DFT results

r2SCAN gives Al/Ge site exchange in Al5Co6Ge (Cmmm) (charge: 0) a site-exchange energy for two neighboring atoms of 0.01 eV.

r2SCAN gives Ru/Ti site exchange in Ru3TiO8 (Immm) (charge: 0) a site-exchange energy for two neighboring atoms of -0.03 eV.